First-principles data

| Compound | Symmetry | Functional | Formation energy [eV/atom] |
|---|---|---|---|
| Ba₄RhRe₂O₁₂ | R3m, no. 160 | r²SCAN | -2.38 |
| Ag6Au3Sn | P21/m | r²SCAN | -0.02 |
| Cr₄PuS₈ | R-3m, no. 166 | r²SCAN | -1.19 |
| Ba₂GaSbO | P2₁/m, no. 11 | r2SCAN+rVV10 | -1.65 |